First-principles data

According to SevenNet-l3i5 (machine-learned potential), I1 O6 Rb1 Sr2 (#148) has a shear modulus (Hill average) of 26.29 GPa, a Young's modulus (Hill average) of 67.52 GPa, an elastic constant C11 of 104.9 GPa, an elastic constant C12 of 41.91 GPa, an elastic constant C13 of 20.15 GPa and an elastic constant C33 of 98.00 GPa.
At the LDA level, Pb2Zn2STe3 (Pm) shows a shear modulus (Hill average) of 20.20 GPa, a Young's modulus (Hill average) of 52.71 GPa, a Poisson's ratio (Hill average) of 0.305, a longitudinal speed of sound in a polycrystal of 3.188 km/s and a transverse speed of sound in a polycrystal of 1.689 km/s.
At the Stillinger-Weber (force field) level, Hg1 Se1 Te2 Zn2 (#44) shows a shear modulus (Hill average) of 21.34 GPa, a Young's modulus (Hill average) of 56.77 GPa, a Poisson's ratio (Hill average) of 0.330, a longitudinal speed of sound in a polycrystal of 3.584 km/s, a transverse speed of sound in a polycrystal of 1.806 km/s and an elastic Debye temperature of 198.2 K.
At the r2SCAN level, 2H delafossite YCuO2 shows a shear modulus (Hill average) of 35.80 GPa, a Young's modulus (Hill average) of 98.19 GPa, an elastic constant C11 of 189.8 GPa, an elastic constant C12 of 68.49 GPa and an elastic constant C13 of 92.92 GPa.
According to PET-OMat-S (machine-learned potential), C2 Hf4 P1 Sb1 (#187) has a shear modulus (Hill average) of 88.55 GPa, a Young's modulus (Hill average) of 224.3 GPa, an elastic constant C11 of 260.3 GPa, an elastic constant C12 of 102.8 GPa, an elastic constant C13 of 109.8 GPa and an elastic constant C33 of 275.6 GPa.
At the SevenNet-l3i5 (machine-learned potential) level, Cs2KRbAu2P2 (Pm) shows a shear modulus (Hill average) of 4.31 GPa, a Young's modulus (Hill average) of 11.76 GPa, a highest zone-centre vibration of the computed cell of 291.0 cm⁻¹, an energy of mixing from Cs3RbAu2P2 and K3RbAu2P2 in the Pm structure of 12.56 meV/atom, a Poisson's ratio (Hill average) of 0.365 and a longitudinal speed of sound in a polycrystal of 1.982 km/s.
At the PET-OMAD-S (machine-learned potential) level, Hg2 Mg4 S3 Te3 (#1) shows a shear modulus (Hill average) of 13.33 GPa, a Young's modulus (Hill average) of 36.34 GPa, a highest zone-centre vibration of the computed cell of 348.7 cm⁻¹, an energy of mixing from Mg2HgTe3 and Mg2HgS3 in the Cc structure of 42.93 meV/atom, a Poisson's ratio (Hill average) of 0.363 and a longitudinal speed of sound in a polycrystal of 3.589 km/s.
At the PBEsol level, As5 In6 Sb1 (#25) shows a shear modulus (Hill average) of 24.98 GPa, a Young's modulus (Hill average) of 64.76 GPa, a Poisson's ratio (Hill average) of 0.296, a Vickers hardness (empirical estimate) of 3.771 GPa, a longitudinal speed of sound in a polycrystal of 3.921 km/s and a transverse speed of sound in a polycrystal of 2.109 km/s.